DFT results

DD-PBE0 on HSE06 geometries predicts that B on Mg's site next to Ti on Mg's site in MgO (Fm-3m) (charge -1, spin 1, about Cs symmetry, nucleus: Mg with 6 O at 1.96 to 2.14 Å, 6.64 Å from the atom with the most spin) (remark: the isotropic part lacks core polarization) has an isotropic part of the ²⁵Mg hyperfine tensor of -1.18 MHz and an anisotropic ²⁵Mg hyperfine coupling constant b (A∥ = a + 2b) of -0.10 MHz.